First-principles data

formula	case	theory	remark	result
amorphous In-Ga-Zn oxide (In:Ga:Zn = 2:3:1)	O atom (bonded to 3 In and 1 Zn; 2.62 Å from the defect) at an O vacancy (charge 0; the missing O was bonded to 3 In and 1 Ga; nearest metals In at 1.7 Å, In at 2.3 Å, Ga at 2.5 Å, Ga at 2.8 Å and In at 2.8 Å)	HSE06 on r2SCAN geometries	such values missed their lab check; a learned potential made the glass	¹⁷O QCC (C_Q) -2.90 MHz
amorphous indium zinc oxide with an atomic In:Zn ratio of 2:1	O atom (bonded to 1 In and 3 Zn; 3.26 Å from the defect) at an O vacancy with one H 3.7 Å away (charge -1; as H on metal; the missing O was bonded to 1 In and 2 Zn; the metals nearest to the vacant site are Zn at 1.7 Å, In at 1.8 Å, Zn at 1.8 Å, Zn at 3.0 Å and In at 3.4 Å)	LAK on r2SCAN geometries	such values missed their lab check; a learned potential made the glass; it may ionize in a larger cell; metals trap two of the electrons, and in HSE06 such forms are almost never as stable as charge +1	¹⁷O QCC (C_Q) -2.62 MHz
amorphous indium zinc oxide with an atomic In:Zn ratio of 1:3	O atom (bonded to 1 In and 3 Zn; 3.05 Å from the defect) at an O vacancy (charge +2; the missing O was bonded to 1 In and 3 Zn; nearest metals Zn at 2.4 Å, In at 2.4 Å, Zn at 2.5 Å, Zn at 2.7 Å and Zn at 2.9 Å)	HSE06 on r2SCAN geometries	such values missed their lab check; a learned potential made the glass	¹⁷O QCC (C_Q) 3.25 MHz
amorphous In-Ga-Zn oxide (In:Ga:Zn = 4:1:1)	O atom (bonded to 2 In and 2 Zn; 3.82 Å from the defect) at two interstitial H from a split H2 (charge 0; as one H on metal and a hydroxyl; the metals nearest to either H are In at 1.8 Å, In at 2.6 Å, In at 2.6 Å, In at 2.6 Å and In at 2.7 Å)	DFT-r2SCAN	such values missed their lab check; a learned potential made the glass	¹⁷O QCC (C_Q) 1.75 MHz; η<sub>Q</sub> 0.51
amorphous indium gallium zinc oxide with an atomic ratio of In:Ga:Zn = 2:1:3	O atom (bonded to 2 Ga and 1 Zn; 3.74 Å from the defect) at an O vacancy (charge +2; the missing O was bonded to 2 In and 2 Zn; nearest metals In at 2.4 Å, In at 2.4 Å, Zn at 2.6 Å, Zn at 3.4 Å and Zn at 3.5 Å)	HSE06 on r2SCAN geometries	such values missed their lab check; a learned potential made the glass	¹⁷O QCC (C_Q) -4.34 MHz
amorphous In-Ga-Zn oxide (In:Ga:Zn = 5:1:6)	O atom (bonded to 1 In and 3 Zn; 2.73 Å from the defect) at an O vacancy (charge +2; the missing O was bonded to 4 Zn; nearest metals Zn at 2.5 Å, Zn at 2.6 Å, Zn at 2.6 Å, Zn at 2.9 Å and Zn at 3.0 Å)	HSE06 on r2SCAN geometries	such values missed their lab check; a learned potential made the glass; the sign means little, as η is near 1	¹⁷O QCC (C_Q) -2.70 MHz
amorphous indium zinc oxide with an atomic In:Zn ratio of 1:2	O atom (bonded to 2 In and 2 Zn at 1.97 to 2.25 Å), quenched sample no. 5, free of defects	r2SCAN with semicore states	such values missed their lab check; a learned potential made the glass	¹⁷O QCC (C_Q) 1.74 MHz
amorphous gallium zinc oxide with an atomic Ga:Zn ratio of 1:2	O atom (bonded to 3 Ga and 1 Zn at 1.87 to 2.23 Å), quenched sample no. 6, free of defects	r2SCAN with semicore states	such values missed their lab check; a learned potential made the glass	¹⁷O QCC (C_Q) 3.60 MHz
amorphous In-Zn oxide (In:Zn = 1:5)	O atom (bonded to 4 Zn; 3.53 Å from the defect) at an O vacancy (charge +2; the missing O was bonded to 4 Zn; nearest metals Zn at 1.9 Å, Zn at 2.0 Å, Zn at 2.1 Å, Zn at 2.9 Å and Zn at 3.3 Å)	LAK on r2SCAN geometries	such values missed their lab check; a learned potential made the glass	¹⁷O QCC (C_Q) -2.50 MHz
amorphous gallium zinc oxide with an atomic Ga:Zn ratio of 5:1	O atom (bonded to 2 Ga and 1 Zn; 2.76 Å from the defect) at interstitial H (charge -1; as H on metal; nearest metals Zn at 1.6 Å, Ga at 1.8 Å, Ga at 2.7 Å, Ga at 2.8 Å and Ga at 2.8 Å)	LAK on r2SCAN geometries	such values missed their lab check; a learned potential made the glass; usually not the lowest form at this charge	¹⁷O QCC (C_Q) 3.94 MHz
amorphous indium gallium zinc oxide with an atomic ratio of In:Ga:Zn = 1:2:1	O atom (bonded to 3 In and 1 Zn; 3.31 Å from the defect) at an O vacancy holding one H (charge +1; as H on metal; the missing O was bonded to 1 In and 2 Zn; nearest metals Zn at 1.9 Å, In at 1.9 Å, Zn at 1.9 Å, Ga at 3.5 Å and Ga at 3.7 Å)	DFT-r2SCAN	such values missed their lab check; a learned potential made the glass; includes a lasting rearrangement of the glass	¹⁷O QCC (C_Q) 2.05 MHz; η<sub>Q</sub> 0.72
amorphous In-Ga oxide (In:Ga = 1:2)	O atom (bonded to 2 In and 2 Ga; 3.93 Å from the defect) at an O vacancy (charge +2; the missing O was bonded to 1 In and 2 Ga; nearest metals Ga at 2.1 Å, Ga at 2.4 Å, Ga at 2.8 Å, In at 3.2 Å and Ga at 3.4 Å)	HSE06 on r2SCAN geometries	such values missed their lab check; a learned potential made the glass; includes a lasting rearrangement of the glass	¹⁷O QCC (C_Q) -1.81 MHz
amorphous indium gallium zinc oxide with an atomic ratio of In:Ga:Zn = 1:4:1	O atom (bonded to 1 In, 2 Ga and 1 Zn at 1.97 to 2.23 Å), quenched sample no. 3, free of defects	LAK on r2SCAN geometries	such values missed their lab check; a learned potential made the glass	¹⁷O QCC (C_Q) 1.67 MHz
amorphous indium gallium zinc oxide with an atomic ratio of In:Ga:Zn = 3:2:1	O atom (bonded to 2 In and 1 Ga at 1.90 to 2.15 Å), quenched sample no. 3, free of defects	r2SCAN with semicore states	such values missed their lab check; a learned potential made the glass	¹⁷O QCC (C_Q) 3.66 MHz
amorphous indium gallium oxide with an atomic In:Ga ratio of 1:5	O atom (bonded to 3 Ga; 2.85 Å from the defect) at interstitial H (charge -1; as a hydroxyl; nearest metals Ga at 2.6 Å, Ga at 2.6 Å, Ga at 2.8 Å, Ga at 2.8 Å and In at 3.0 Å)	DFT-r2SCAN	such values missed their lab check; a learned potential made the glass; the structure isn't a minimum in HSE06; metals trap two of the electrons, and in HSE06 such forms are almost never as stable as charge +1; includes a lasting rearrangement of the glass	¹⁷O QCC (C_Q) 6.13 MHz; η<sub>Q</sub> 0.37
amorphous InGaZnO<sub>4</sub> quenched at 3 K/ps	O atom (bonded to 1 In, 1 Ga and 1 Zn at 1.83 to 2.15 Å) (the lower in coupling of 2 such), quenched sample no. 6, free of defects	r2SCAN with semicore states	such values missed their lab check; a learned potential made the glass	¹⁷O QCC (C_Q) 4.41 MHz
amorphous gallium zinc oxide with an atomic Ga:Zn ratio of 1:1	O atom (bonded to 2 Ga and 1 Zn; 2.83 Å from the defect) at an O vacancy holding two H (charge +2; as one H on metal and a hydroxyl; the missing O was bonded to 2 Ga and 1 Zn; nearest metals Ga at 1.9 Å, Ga at 1.9 Å, Ga at 3.5 Å, Zn at 3.8 Å and Ga at 3.8 Å)	HSE06 on r2SCAN geometries	such values missed their lab check; a learned potential made the glass; includes a lasting rearrangement of the glass; the sign means little, as η is near 1	¹⁷O QCC (C_Q) 5.18 MHz
amorphous In-Ga-Zn oxide (In:Ga:Zn = 1:3:6)	O atom (neighbours Ga at 1.84 Å (which has 4 O), Zn at 1.91 Å (4 O), Zn at 2.07 Å (4 O); 2.6 Å from the defect) at interstitial H (charge -1; as H on metal; nearest metals Zn at 1.6 Å, Zn at 1.8 Å, Ga at 2.5 Å, Zn at 3.1 Å and Zn at 3.3 Å)	LAK on r2SCAN geometries	such values missed their lab check; a learned potential made the glass; usually not the lowest form at this charge	¹⁷O QCC (C_Q) 4.22 MHz; η<sub>Q</sub> 0.09
amorphous gallium zinc oxide with an atomic Ga:Zn ratio of 2:1	O atom (bonded to 2 Ga and 1 Zn; 3.53 Å from the defect) at interstitial H (charge -1; as H on metal; nearest metals Ga at 1.6 Å, Zn at 1.8 Å, Zn at 3.0 Å, Ga at 3.4 Å and Ga at 3.4 Å)	DFT-r2SCAN	such values missed their lab check; a learned potential made the glass; usually not the lowest form at this charge	¹⁷O QCC (C_Q) 5.63 MHz; η<sub>Q</sub> 0.34
amorphous In-Ga-Zn oxide (In:Ga:Zn = 1:1:2)	O atom (bonded to 2 In and 2 Zn; 3.31 Å from the defect) at interstitial H (charge -1; as a hydroxyl; nearest metals Zn at 2.5 Å, Zn at 2.5 Å, Zn at 2.7 Å, Ga at 2.8 Å and In at 3.1 Å)	LAK on r2SCAN geometries	such values missed their lab check; a learned potential made the glass; it may ionize in a larger cell; metals trap two of the electrons, and in HSE06 such forms are almost never as stable as charge +1; includes a lasting rearrangement of the glass	¹⁷O QCC (C_Q) 3.36 MHz
amorphous In-Ga-Zn oxide (In:Ga:Zn = 2:1:1)	O atom (bonded to 1 Ga and 3 Zn; 3.23 Å from the defect) at interstitial H (charge +1; as a hydroxyl; nearest metals Ga at 2.4 Å, Ga at 2.6 Å, Ga at 2.8 Å, In at 3.1 Å and Zn at 3.1 Å)	HSE06 on r2SCAN geometries	such values missed their lab check; a learned potential made the glass	¹⁷O QCC (C_Q) 2.62 MHz
amorphous indium gallium zinc oxide with an atomic ratio of In:Ga:Zn = 3:1:1	O atom (bonded to 4 Zn; 3.21 Å from the defect) at an O vacancy with one H 2.1 Å away (charge -1; as H on metal; the missing O was bonded to 1 In and 3 Zn; the metals nearest to the vacant site are Zn at 1.6 Å, Zn at 1.9 Å, In at 2.0 Å, Zn at 2.7 Å and Zn at 3.3 Å)	HSE06 on r2SCAN geometries	such values missed their lab check; a learned potential made the glass; it may ionize in a larger cell; metals trap two of the electrons, and in HSE06 such forms are almost never as stable as charge +1	¹⁷O QCC (C_Q) 2.10 MHz
amorphous indium gallium zinc oxide with an atomic ratio of In:Ga:Zn = 10:1:1	O atom (bonded to 4 In; 3.88 Å from the defect) at an O vacancy (charge +2; the missing O was bonded to 2 In and 1 Ga; nearest metals Ga at 2.1 Å, In at 2.4 Å, In at 2.4 Å, Zn at 2.9 Å and In at 3.5 Å)	HSE06 on r2SCAN geometries	such values missed their lab check; a learned potential made the glass; the sign means little, as η is near 1	¹⁷O QCC (C_Q) 2.79 MHz
amorphous gallium zinc oxide with an atomic Ga:Zn ratio of 1:5	O atom (bonded to 4 Zn at 1.96 to 2.03 Å), quenched sample no. 4, free of defects	LAK on r2SCAN geometries	such values missed their lab check; a learned potential made the glass	¹⁷O QCC (C_Q) 3.17 MHz